{"compound": "amorphous InGaZnO₄ cooled from the melt at 270 K/ps", "system": "O atom (bonded to 1 Ga and 2 Zn; 3.07 Å from the defect) at an O vacancy holding two H (charge +2; as one H on metal and a hydroxyl; the missing O was bonded to 2 In, 1 Ga and 1 Zn; nearest metals Ga at 1.7 Å, Zn at 2.2 Å, In at 2.3 Å, In at 2.3 Å and In at 3.7 Å)", "method": "LAK on r²SCAN geometries", "remark": "such values missed their lab check; a learned potential made the glass", "¹⁷O quadrupolar coupling constant C_Q [MHz]": 4.92}